* ScI3 in R-3: HSE computed E_g 3.04 eV